Computed values

1. Ti2Ta4N3 (Cm, no. 8): mBEEF theoretical band gap 0.0 eV
2. RbNaMgO2 (C2/c), +3% biaxial strain in the (001) plane, other dimensions held: GW (G0W0 from HSE06) theoretical band gap 5.1 eV
3. CuAu-ordered GaAlN2 (P-4m2, no. 115), sheared by +1.12% between the [100] and [001] axes: WC theoretical band gap 2.9 eV
4. CdHgZn2Se4 (P3m1), +2.25% shear strain between [11-20] and [1-100]: HSE06 theoretical band gap 1.0 eV
5. Y3B2 (R-3m, no. 166): HSE06+D3(BJ) theoretical band gap 0.0 eV
6. Hf2Ta3VC6 (P-3m1, no. 164): SCAN theoretical band gap 0.0 eV
7. Sc2Te3 (C2/c), at 6 GPa: rev-vdW-DF2 theoretical band gap 0.0 eV
8. Ba3SrNb2O9 (P-3m1, no. 164), -1.5% biaxial strain parallel to (10-10): r2SCAN theoretical band gap 3.4 eV
9. MoSiGe (P3_212, no. 153), under 3 GPa: PBEsol theoretical band gap 0.0 eV
10. ZnGaAlS2O2 (C2), -2% biaxial strain in the (001) plane: MGGAC theoretical band gap 2.3 eV
11. Ba2SrIn2 (P-3m1, no. 164): LDA (VWN) theoretical band gap 0.0 eV
12. 2H-niobium diselenide (P6_3/mmc, no. 194): HISS theoretical band gap 0.0 eV; vs observed: band gap = 0 eV (a metal, no gap)
13. SnGeTiO6 (P312, no. 149), in the unit cell of SnGeSiO6: LAK theoretical band gap 3.6 eV
14. Ba2SiGeO6 (P2_1, no. 4): GW (G0W0 from r²SCAN) theoretical band gap 6.5 eV
15. Sr2ZnO3 (Immm, no. 71), in the unit cell of Ca2ZnO3: LDA theoretical band gap 3.0 eV
16. calcium orthogermanate (Pbam, no. 55): vdW-DF3-opt1 theoretical band gap 2.7 eV
17. InGa2Bi3 (I-4m2): HSE06 theoretical band gap 0.0 eV
18. dinickel boride (I4/mcm, no. 140), under 8 GPa: HSE06 theoretical band gap 0.0 eV; vs observed: Ni2B (I4/mcm) at ambient pressure: band gap = 0 eV (metallic, no gap)
19. MoNiGe (P-6m2): HSE06 theoretical band gap 0.0 eV
20. Ca4ZnO5 (I4): HSE06 theoretical band gap 4.9 eV
21. Na3H2F (Immm, no. 71): PBE0-1/3+SOC theoretical band gap 6.2 eV
22. MgTa2Sn (P4/mmm, no. 123): HSE12s theoretical band gap 0.0 eV
23. ScAuGe (F-43m), on the lattice of ScAuSn: WC (remark: doubtful: the result may owe much to the strain of another method's geometry) theoretical band gap 0.0 eV
24. SnGe4C (I-4m2, no. 119), under 1 GPa: SOGGA theoretical band gap 0.0 eV